Calculated properties

Task: estimate the DFT-LDA result for a substitutional copper impurity at the cadmium site (CuCd) in rhombohedral Sn$_2$ZnCdO$_6$ [No. 146] (1/4 substitution).
Answer: lattice parameter a 5.347 Å, unit-cell edge length c 14.11 Å, mean distance between the dopant and its 6 nearest neighbours 2.160 Å and change in average atomic volume -1.584 %

Q: What does DFT (PBEsol) give for rhombohedral SnGe$_3$Si$_2$N$_8$ [No. 160]?
A: The lattice parameter a is 5.824 Å and the unit-cell edge length c is 14.22 Å.

Task: estimate the DFT (PBEsol) result for trigonal GeSi$_5$C$_6$ [No. 156].
Answer: lattice parameter a 3.109 Å and unit-cell edge length c 15.27 Å

Task: estimate the r2SCAN meta-GGA result for rhombohedral Cd$_9$TeSe$_8$ [No. 160] (long dopant–dopant distance).
Answer: lattice parameter a 13.12 Å, unit-cell edge length c 21.41 Å and minimum Te–Te separation 7.130 Å